Calculated properties

[RPBE//rev-vdW-DF2] the reaction cyclo[CCCHCH(O)CHCH]* → CCHCH(O)CHCHC* on Ru(10-15) (remark: not checked against measurements): energy of reaction with all species adsorbed separately = -0.11 eV
[rev-vdW-DF2] the reaction cyclo[C(CHCH)CCCHCHCH]* → cyclo[C(CHC)CCCHCHCH]* + H* on Mo(321) (remark: not checked against measurements): energy of reaction with all species adsorbed separately = -0.50 eV